Relaxed structures from a DFT study of Hf(NH2)Cp2Cl adsorbed on Hf/N-terminated HfN(100)

They can include metastable forms and reference structures, such as a clean host or a free molecule. Learned potentials proposed many of the starting structures, and made any amorphous part.

A slab (C10ClH12Hf61N61, net moment 0.7 μB), relaxed in rev-vdW-DF2 with the first 60 atoms held:
145
Lattice="13.205 0 0 -6.2141 11.6514 0 0 0 27.5" pbc="T T F"
N 0.01 0 6
Hf 8.166 0.388 6
N 3.117 0.777 6
Hf 11.273 1.165 6
N 6.224 1.554 6
Hf 1.175 1.942 6
N 9.331 2.33 6
Hf 4.282 2.719 6
N -0.767 3.107 6
Hf 7.389 3.495 6
N 2.34 3.884 6
Hf 10.496 4.272 6
N 5.447 4.661 6
Hf 0.398 5.049 6
N 8.554 5.437 6
Hf 3.505 5.826 6
N -1.544 6.214 6
Hf 6.613 6.603 6
N 1.563 6.991 6
Hf -3.485 7.379 6
N 4.671 7.768 6
Hf -0.378 8.156 6
N 7.778 8.544 6
Hf 2.729 8.933 6
N -2.32 9.321 6
Hf 5.836 9.71 6
N 0.787 10.098 6
Hf -4.262 10.486 6
N 3.894 10.875 6
Hf -1.155 11.263 6
Hf 0.01 0 8.265
N 8.166 0.388 8.265
Hf 3.117 0.777 8.265
N 11.273 1.165 8.265
Hf 6.224 1.554 8.265
N 1.175 1.942 8.265
Hf 9.331 2.33 8.265
N 4.282 2.719 8.265
Hf -0.767 3.107 8.265
N 7.389 3.495 8.265
Hf 2.34 3.884 8.265
N 10.496 4.272 8.265
Hf 5.447 4.661 8.265
N 0.398 5.049 8.265
Hf 8.554 5.437 8.265
N 3.505 5.826 8.265
Hf -1.544 6.214 8.265
N 6.613 6.603 8.265
Hf 1.563 6.991 8.265
N -3.485 7.379 8.265
Hf 4.671 7.768 8.265
N -0.378 8.156 8.265
Hf 7.778 8.544 8.265
N 2.729 8.933 8.265
Hf -2.32 9.321 8.265
N 5.836 9.71 8.265
Hf 0.787 10.098 8.265
N -4.262 10.486 8.265
Hf 3.894 10.875 8.265
N -1.155 11.263 8.265
Hf 8.167 0.389 10.53
Hf 11.287 1.156 10.534
Hf 1.177 1.918 10.537
Hf 4.276 2.706 10.531
Hf 7.389 3.497 10.53
Hf 10.493 4.274 10.531
Hf 0.398 5.05 10.53
Hf 3.506 5.827 10.529
Hf 6.612 6.601 10.529
Hf -3.485 7.378 10.531
Hf -0.376 8.154 10.531
Hf 2.73 8.931 10.53
Hf 5.844 9.725 10.534
Hf -4.27 10.508 10.537
Hf -1.166 11.27 10.531
N 0.009 0 10.575
N 3.117 0.776 10.572
N 6.223 1.553 10.569
N 9.338 2.327 10.577
N -0.764 3.103 10.57
N 2.337 3.877 10.57
N 5.442 4.655 10.569
N 8.552 5.438 10.565
N -1.543 6.214 10.564
N 1.565 6.99 10.566
N 4.677 7.774 10.577
N 7.78 8.551 10.569
N -2.324 9.325 10.572
N 0.782 10.1 10.57
N 3.895 10.875 10.569
Hf 6.226 1.552 12.718
Hf 9.325 2.334 12.726
Hf -0.77 3.118 12.712
Hf 2.342 3.888 12.714
Hf 5.451 4.663 12.719
Hf 8.556 5.436 12.72
Hf -1.545 6.215 12.72
Hf 1.562 6.991 12.72
Hf 4.666 7.761 12.727
Hf 7.782 8.533 12.712
Hf -2.317 9.318 12.716
Hf 0.788 10.095 12.719
Hf 3.886 10.873 12.718
Hf 3.12 0.777 12.806
N 11.265 1.172 12.84
N 1.171 1.955 12.835
N 4.288 2.728 12.826
N 5.832 9.699 12.83
N -4.26 10.473 12.837
N -1.146 11.257 12.832
Hf 0.023 0.005 12.857
N 8.164 0.388 12.855
N 7.387 3.495 12.86
N 10.495 4.273 12.859
N 0.399 5.048 12.861
N 3.507 5.825 12.858
N 6.612 6.601 12.857
N -3.484 7.38 12.861
N -0.377 8.156 12.859
N 2.728 8.931 12.856
H 6.398 10.601 15.246
N 6.757 11.559 15.156
H 12.131 0.49 15.254
Cl 3.19 0.83 15.445
H 7.87 8.929 15.842
H -0.952 2.603 15.901
H 1.62 3.352 15.979
H -2.836 9.711 16.407
C -0.265 2.437 16.732
C 1.083 2.844 16.777
C -5.021 9.446 16.75
Hf 1.129 0.314 16.88
C -3.702 9.838 17.053
C 7.332 9.846 17.825
C -0.575 1.751 17.94
H 6.267 9.643 17.911
C 1.637 2.43 18.024
H 11.66 1.345 18.216
C -3.704 10.491 18.314
H 2.65 2.622 18.367
C 0.602 1.771 18.752
C -5.046 10.477 18.803
H -2.834 10.898 18.824
H 0.679 1.408 19.771
H -5.375 10.825 19.776

A slab (C10ClH12Hf61N61), relaxed in rev-vdW-DF2 with the first 60 atoms held:
145
Lattice="13.205 0 0 -6.2141 11.6514 0 0 0 27.5" pbc="T T F"
N 0.01 0 6
Hf 8.166 0.388 6
N 3.117 0.777 6
Hf 11.273 1.165 6
N 6.224 1.554 6
Hf 1.175 1.942 6
N 9.331 2.33 6
Hf 4.282 2.719 6
N -0.767 3.107 6
Hf 7.389 3.495 6
N 2.34 3.884 6
Hf 10.496 4.272 6
N 5.447 4.661 6
Hf 0.398 5.049 6
N 8.554 5.437 6
Hf 3.505 5.826 6
N -1.544 6.214 6
Hf 6.613 6.603 6
N 1.563 6.991 6
Hf -3.485 7.379 6
N 4.671 7.768 6
Hf -0.378 8.156 6
N 7.778 8.544 6
Hf 2.729 8.933 6
N -2.32 9.321 6
Hf 5.836 9.71 6
N 0.787 10.098 6
Hf -4.262 10.486 6
N 3.894 10.875 6
Hf -1.155 11.263 6
Hf 0.01 0 8.265
N 8.166 0.388 8.265
Hf 3.117 0.777 8.265
N 11.273 1.165 8.265
Hf 6.224 1.554 8.265
N 1.175 1.942 8.265
Hf 9.331 2.33 8.265
N 4.282 2.719 8.265
Hf -0.767 3.107 8.265
N 7.389 3.495 8.265
Hf 2.34 3.884 8.265
N 10.496 4.272 8.265
Hf 5.447 4.661 8.265
N 0.398 5.049 8.265
Hf 8.554 5.437 8.265
N 3.505 5.826 8.265
Hf -1.544 6.214 8.265
N 6.613 6.603 8.265
Hf 1.563 6.991 8.265
N -3.485 7.379 8.265
Hf 4.671 7.768 8.265
N -0.378 8.156 8.265
Hf 7.778 8.544 8.265
N 2.729 8.933 8.265
Hf -2.32 9.321 8.265
N 5.836 9.71 8.265
Hf 0.787 10.098 8.265
N -4.262 10.486 8.265
Hf 3.894 10.875 8.265
N -1.155 11.263 8.265
Hf 8.167 0.39 10.523
Hf 11.285 1.152 10.526
Hf 1.18 1.916 10.518
Hf 4.272 2.706 10.523
Hf 7.392 3.495 10.522
Hf 10.493 4.271 10.523
Hf 0.407 5.045 10.529
Hf 3.504 5.819 10.528
Hf 6.621 6.616 10.53
Hf -3.489 7.401 10.534
Hf -0.393 8.161 10.526
Hf 2.728 8.927 10.524
Hf 5.856 9.717 10.531
Hf -1.177 11.258 10.521
N 0.009 0.006 10.562
N 3.112 0.766 10.597
N 6.217 1.548 10.566
N 9.338 2.325 10.566
N -0.762 3.1 10.565
N 2.337 3.871 10.569
N 5.449 4.659 10.573
N 8.557 5.444 10.562
N -1.546 6.215 10.569
N 1.557 6.991 10.567
N 4.674 7.77 10.56
N 7.785 8.556 10.581
N -2.32 9.325 10.581
N 0.78 10.1 10.569
N 3.898 10.87 10.569
Hf -4.262 10.49 10.68
Hf 6.252 1.56 12.702
Hf 9.332 2.329 12.714
Hf -0.774 3.117 12.702
Hf 2.336 3.886 12.726
Hf 5.45 4.66 12.711
Hf 8.567 5.417 12.707
Hf -1.538 6.199 12.711
Hf 1.566 6.982 12.714
Hf 4.646 7.763 12.704
Hf 0.797 10.098 12.71
Hf 3.876 10.87 12.712
N 11.253 1.175 12.821
N 1.168 1.954 12.762
N 4.309 2.728 12.792
N 6.603 6.581 12.822
N -3.473 7.347 12.831
N -0.353 8.141 12.804
Hf 7.758 8.514 12.803
Hf -2.29 9.297 12.837
N 5.799 9.7 12.831
N -1.133 11.282 12.78
Hf 13.182 0.006 12.859
N 8.166 0.387 12.86
Hf 3.132 0.822 12.851
N 7.391 3.495 12.853
N 10.498 4.266 12.858
N 0.398 5.042 12.865
N 3.507 5.818 12.861
N 2.722 8.927 12.858
N -4.253 10.499 12.946
H 7.049 7.567 14.801
H 3.287 3.226 14.976
N 0.259 0.291 15.052
H 4.404 0.791 15.109
H 0.655 1.225 15.227
Hf -4.405 10.377 15.196
Cl -1.921 9.492 15.375
C 3.415 1.05 15.51
C 7.481 8.296 15.505
C 2.892 2.387 15.556
H 12.671 0.198 15.69
H 5.765 9.689 15.851
H -3.744 7.376 15.999
C 6.734 9.313 16.177
C 8.677 8.084 16.254
C 2.894 0.37 16.695
C 2.024 2.498 16.663
H 1.459 3.389 16.935
H -2.77 11.234 17.21
C -4.525 8.982 17.344
C 7.477 9.739 17.298
C 2.049 1.291 17.372
H 7.198 10.532 17.987
H -3.728 9.091 18.076
H 1.514 1.09 18.3

A slab (C10ClH12Hf61N61), relaxed in rev-vdW-DF2 with the first 60 atoms held:
145
Lattice="13.205 0 0 -6.2141 11.6514 0 0 0 27.5" pbc="T T F"
N 0.01 0 6
Hf 8.166 0.388 6
N 3.117 0.777 6
Hf 11.273 1.165 6
N 6.224 1.554 6
Hf 1.175 1.942 6
N 9.331 2.33 6
Hf 4.282 2.719 6
N -0.767 3.107 6
Hf 7.389 3.495 6
N 2.34 3.884 6
Hf 10.496 4.272 6
N 5.447 4.661 6
Hf 0.398 5.049 6
N 8.554 5.437 6
Hf 3.505 5.826 6
N -1.544 6.214 6
Hf 6.613 6.603 6
N 1.563 6.991 6
Hf -3.485 7.379 6
N 4.671 7.768 6
Hf -0.378 8.156 6
N 7.778 8.544 6
Hf 2.729 8.933 6
N -2.32 9.321 6
Hf 5.836 9.71 6
N 0.787 10.098 6
Hf -4.262 10.486 6
N 3.894 10.875 6
Hf -1.155 11.263 6
Hf 0.01 0 8.265
N 8.166 0.388 8.265
Hf 3.117 0.777 8.265
N 11.273 1.165 8.265
Hf 6.224 1.554 8.265
N 1.175 1.942 8.265
Hf 9.331 2.33 8.265
N 4.282 2.719 8.265
Hf -0.767 3.107 8.265
N 7.389 3.495 8.265
Hf 2.34 3.884 8.265
N 10.496 4.272 8.265
Hf 5.447 4.661 8.265
N 0.398 5.049 8.265
Hf 8.554 5.437 8.265
N 3.505 5.826 8.265
Hf -1.544 6.214 8.265
N 6.613 6.603 8.265
Hf 1.563 6.991 8.265
N -3.485 7.379 8.265
Hf 4.671 7.768 8.265
N -0.378 8.156 8.265
Hf 7.778 8.544 8.265
N 2.729 8.933 8.265
Hf -2.32 9.321 8.265
N 5.836 9.71 8.265
Hf 0.787 10.098 8.265
N -4.262 10.486 8.265
Hf 3.894 10.875 8.265
N -1.155 11.263 8.265
Hf 8.143 0.384 10.527
Hf 11.287 1.166 10.534
Hf 1.183 1.916 10.508
Hf 4.276 2.68 10.529
Hf 7.368 3.469 10.532
Hf 10.497 4.286 10.52
Hf 0.382 5.066 10.522
Hf 3.51 5.836 10.523
Hf 6.599 6.595 10.516
Hf -3.466 7.383 10.503
Hf -0.382 8.177 10.515
Hf 2.722 8.948 10.526
Hf 5.838 9.729 10.529
Hf -4.239 10.486 10.526
N 3.121 0.766 10.608
N 6.208 1.534 10.586
N 9.331 2.33 10.571
N -0.76 3.113 10.572
N 2.334 3.881 10.574
N 5.432 4.643 10.564
N 8.544 5.436 10.565
N -1.541 6.232 10.595
N 1.563 7.001 10.569
N 4.672 7.782 10.556
N 7.78 8.54 10.572
N -2.319 9.321 10.601
N 0.784 10.101 10.581
N 3.889 10.888 10.569
Hf -1.171 11.252 10.626
N -6.191 11.647 10.625
N 1.159 2.034 12.708
Hf 9.333 2.334 12.709
Hf -0.78 3.126 12.71
Hf 2.341 3.909 12.698
Hf 5.437 4.675 12.706
Hf 8.533 5.417 12.7
Hf 1.574 6.989 12.711
N -3.576 7.34 12.722
Hf 4.664 7.766 12.706
N -0.31 8.173 12.709
Hf 7.74 8.527 12.702
N -4.257 10.38 12.722
Hf 3.925 10.889 12.712
N 8.179 0.405 12.798
Hf 6.21 1.605 12.829
N 4.242 2.721 12.785
N 7.384 3.496 12.835
N 10.485 4.278 12.85
Hf -1.551 6.226 12.826
N 2.75 8.938 12.837
Hf 0.05 0.013 12.858
N 11.286 1.179 12.866
N 0.395 5.065 12.85
N 3.509 5.827 12.863
N 6.598 6.593 12.853
Hf -2.321 9.177 12.933
N 5.844 9.719 12.867
Hf 0.842 10.086 12.878
N -1.187 11.241 12.898
Hf 2.983 0.709 12.962
C 1.333 0.472 14.983
H 0.601 1.316 14.979
H -2.664 6.552 14.955
C -1.857 7.328 14.962
N 0.824 10.402 15.086
Hf -1.326 11.028 15.141
C 2.763 0.883 15.326
H 3.008 1.958 15.318
H 1.493 11.133 15.347
Cl 6.051 1.682 15.442
C -2.318 8.703 15.37
H -3.401 8.861 15.464
H -0.096 6.13 15.73
H 1.005 9.585 15.675
C -0.678 7.055 15.768
H 7.096 10.479 15.95
C -5.168 11.037 15.919
C 3.169 0.117 16.53
C -1.451 9.116 16.503
C -0.447 8.097 16.641
C -4.132 10.853 16.8
H 3.702 0.598 17.363
H 0.353 8.119 17.385
H -1.839 9.608 17.402
H -4.124 10.112 17.602

A slab (C10ClH12Hf61N61, net moment 0.9 μB), relaxed in rev-vdW-DF2 with the first 60 atoms held:
145
Lattice="13.205 0 0 -6.2141 11.6514 0 0 0 27.5" pbc="T T F"
N 0.01 0 6
Hf 8.166 0.388 6
N 3.117 0.777 6
Hf 11.273 1.165 6
N 6.224 1.554 6
Hf 1.175 1.942 6
N 9.331 2.33 6
Hf 4.282 2.719 6
N -0.767 3.107 6
Hf 7.389 3.495 6
N 2.34 3.884 6
Hf 10.496 4.272 6
N 5.447 4.661 6
Hf 0.398 5.049 6
N 8.554 5.437 6
Hf 3.505 5.826 6
N -1.544 6.214 6
Hf 6.613 6.603 6
N 1.563 6.991 6
Hf -3.485 7.379 6
N 4.671 7.768 6
Hf -0.378 8.156 6
N 7.778 8.544 6
Hf 2.729 8.933 6
N -2.32 9.321 6
Hf 5.836 9.71 6
N 0.787 10.098 6
Hf -4.262 10.486 6
N 3.894 10.875 6
Hf -1.155 11.263 6
Hf 0.01 0 8.265
N 8.166 0.388 8.265
Hf 3.117 0.777 8.265
N 11.273 1.165 8.265
Hf 6.224 1.554 8.265
N 1.175 1.942 8.265
Hf 9.331 2.33 8.265
N 4.282 2.719 8.265
Hf -0.767 3.107 8.265
N 7.389 3.495 8.265
Hf 2.34 3.884 8.265
N 10.496 4.272 8.265
Hf 5.447 4.661 8.265
N 0.398 5.049 8.265
Hf 8.554 5.437 8.265
N 3.505 5.826 8.265
Hf -1.544 6.214 8.265
N 6.613 6.603 8.265
Hf 1.563 6.991 8.265
N -3.485 7.379 8.265
Hf 4.671 7.768 8.265
N -0.378 8.156 8.265
Hf 7.778 8.544 8.265
N 2.729 8.933 8.265
Hf -2.32 9.321 8.265
N 5.836 9.71 8.265
Hf 0.787 10.098 8.265
N -4.262 10.486 8.265
Hf 3.894 10.875 8.265
N -1.155 11.263 8.265
Hf 8.179 0.38 10.529
Hf 11.272 1.146 10.543
Hf 1.172 1.935 10.534
Hf 4.28 2.72 10.53
Hf 7.387 3.495 10.53
Hf 10.498 4.27 10.528
Hf 0.399 5.048 10.531
Hf 3.513 5.837 10.534
Hf 6.6 6.607 10.528
Hf -3.482 7.376 10.529
Hf -0.378 8.153 10.528
Hf 2.747 8.94 10.536
Hf 5.817 9.718 10.528
Hf -4.27 10.493 10.534
Hf -1.157 11.264 10.529
N 3.116 0.778 10.567
N 6.228 1.55 10.575
N 9.334 2.326 10.573
N -0.769 3.1 10.571
N 2.34 3.887 10.568
N 5.446 4.662 10.569
N 8.55 5.439 10.566
N -1.541 6.211 10.564
N 1.57 6.997 10.579
N 4.673 7.774 10.593
N 7.771 8.547 10.565
N -2.323 9.322 10.565
N 0.791 10.095 10.569
N 3.892 10.874 10.578
N -6.207 11.646 10.566
Hf 3.121 0.775 12.72
Hf 6.219 1.555 12.724
Hf 9.327 2.342 12.72
Hf -0.766 3.111 12.72
Hf 2.34 3.881 12.718
Hf 5.449 4.657 12.719
Hf 8.557 5.435 12.716
Hf -1.547 6.214 12.72
Hf 1.556 6.986 12.725
Hf 7.791 8.532 12.701
Hf -2.322 9.318 12.718
Hf 0.769 10.096 12.713
Hf 0.034 0.012 12.766
N 8.151 0.393 12.831
N 3.504 5.825 12.848
N 6.623 6.597 12.824
Hf 4.679 7.764 12.825
N 2.715 8.923 12.821
N 5.837 9.703 12.761
N -4.256 10.477 12.846
N 11.271 1.168 12.852
N 1.179 1.949 12.857
N 4.281 2.72 12.861
N 7.387 3.497 12.856
N 10.496 4.271 12.859
N 0.398 5.048 12.858
N -3.484 7.375 12.861
N -0.381 8.153 12.855
Hf 3.877 10.883 12.858
N -1.158 11.263 12.857
H 6.166 10.652 14.539
H 2.922 9.972 15.161
N 3.617 10.733 15.159
C 6.664 11.145 15.394
H 3.076 11.571 15.412
Cl 5.031 7.964 15.488
H 11.68 1.389 15.721
C 12.292 0.592 16.138
H 7.96 9.424 16.094
C 7.412 10.336 16.327
Hf 5.014 10.21 16.851
C 12.755 0.482 17.472
H 1.851 10.081 17.456
C 7.341 10.966 17.588
H 3.158 7.767 17.805
C 2.775 9.95 18.015
C 3.455 8.732 18.206
H 12.514 1.165 18.284
H -5.403 10.605 18.505
C 3.527 10.993 18.63
H 9.455 0.389 18.693
C 4.643 8.989 18.954
C 4.669 10.386 19.243
H 5.358 8.245 19.294
H 5.412 10.897 19.848

A slab (C10ClH12Hf61N61), relaxed in rev-vdW-DF2 with the first 60 atoms held:
145
Lattice="13.205 0 0 -6.2141 11.6514 0 0 0 27.5" pbc="T T F"
N 0.01 0 6
Hf 8.166 0.388 6
N 3.117 0.777 6
Hf 11.273 1.165 6
N 6.224 1.554 6
Hf 1.175 1.942 6
N 9.331 2.33 6
Hf 4.282 2.719 6
N -0.767 3.107 6
Hf 7.389 3.495 6
N 2.34 3.884 6
Hf 10.496 4.272 6
N 5.447 4.661 6
Hf 0.398 5.049 6
N 8.554 5.437 6
Hf 3.505 5.826 6
N -1.544 6.214 6
Hf 6.613 6.603 6
N 1.563 6.991 6
Hf -3.485 7.379 6
N 4.671 7.768 6
Hf -0.378 8.156 6
N 7.778 8.544 6
Hf 2.729 8.933 6
N -2.32 9.321 6
Hf 5.836 9.71 6
N 0.787 10.098 6
Hf -4.262 10.486 6
N 3.894 10.875 6
Hf -1.155 11.263 6
Hf 0.01 0 8.265
N 8.166 0.388 8.265
Hf 3.117 0.777 8.265
N 11.273 1.165 8.265
Hf 6.224 1.554 8.265
N 1.175 1.942 8.265
Hf 9.331 2.33 8.265
N 4.282 2.719 8.265
Hf -0.767 3.107 8.265
N 7.389 3.495 8.265
Hf 2.34 3.884 8.265
N 10.496 4.272 8.265
Hf 5.447 4.661 8.265
N 0.398 5.049 8.265
Hf 8.554 5.437 8.265
N 3.505 5.826 8.265
Hf -1.544 6.214 8.265
N 6.613 6.603 8.265
Hf 1.563 6.991 8.265
N -3.485 7.379 8.265
Hf 4.671 7.768 8.265
N -0.378 8.156 8.265
Hf 7.778 8.544 8.265
N 2.729 8.933 8.265
Hf -2.32 9.321 8.265
N 5.836 9.71 8.265
Hf 0.787 10.098 8.265
N -4.262 10.486 8.265
Hf 3.894 10.875 8.265
N -1.155 11.263 8.265
Hf 8.168 0.392 10.534
Hf 11.292 1.173 10.517
Hf 4.27 2.712 10.533
Hf 7.395 3.496 10.534
Hf 10.508 4.266 10.493
Hf 0.396 5.031 10.511
Hf 3.499 5.808 10.523
Hf 6.617 6.601 10.522
Hf -3.482 7.375 10.534
Hf -0.381 8.151 10.535
Hf 2.726 8.934 10.525
Hf 5.849 9.725 10.524
Hf -4.266 10.503 10.536
Hf -1.164 11.268 10.538
N 0.005 0.003 10.563
N 3.108 0.783 10.601
N 6.223 1.556 10.57
Hf 1.172 1.944 10.643
N 9.344 2.329 10.592
N -0.759 3.103 10.585
N 2.335 3.882 10.579
N 5.445 4.655 10.571
N 8.56 5.434 10.566
N -1.537 6.205 10.594
N 1.559 6.98 10.568
N 4.671 7.768 10.575
N 7.783 8.549 10.572
N -2.324 9.321 10.571
N 0.783 10.099 10.56
N 3.902 10.884 10.565
Hf 6.249 1.558 12.716
N 10.482 4.278 12.676
Hf 5.465 4.666 12.714
N 0.403 5.061 12.736
Hf 8.56 5.436 12.72
Hf 1.563 7.007 12.707
Hf 4.671 7.768 12.714
Hf 7.781 8.526 12.715
Hf -2.312 9.299 12.717
Hf 0.79 10.095 12.715
Hf 3.874 10.864 12.701
Hf 3.145 0.765 12.824
N 11.263 1.163 12.754
Hf 9.34 2.354 12.765
N 4.313 2.734 12.827
Hf 2.361 3.921 12.832
N 3.523 5.85 12.805
Hf -1.56 6.192 12.776
N 5.825 9.691 12.822
N -4.258 10.458 12.834
N -1.142 11.256 12.847
N 8.176 0.389 12.869
N 1.151 1.952 12.877
Hf -0.8 3.138 12.875
N 7.396 3.498 12.863
N 6.612 6.604 12.857
N -3.485 7.373 12.859
N -0.375 8.144 12.872
N 2.73 8.931 12.857
Hf 6.988 11.622 12.853
H 4.12 0.2 14.926
N 12.877 0.299 15.068
H 11.911 0.624 15.144
Hf 1.243 1.867 15.14
C -1.107 3.326 15.283
C 10.711 2.844 15.421
Cl 2.074 4.324 15.379
C -1.249 4.79 15.362
C -2.597 5.131 15.543
H -0.399 5.464 15.471
C 3.326 0.6 15.574
H 10.421 1.804 15.588
C 9.841 3.931 15.578
H -2.983 6.139 15.706
H 6.763 11.166 15.715
H 8.767 3.862 15.76
H -4.263 10.501 15.794
H -0.386 2.894 16.082
H 4.147 2.597 16.164
C -3.934 11.471 16.163
C 3.441 1.793 16.352
C 1.743 0.543 17.254
C 2.459 1.765 17.371
H 0.913 0.231 17.884
H 2.277 2.546 18.105
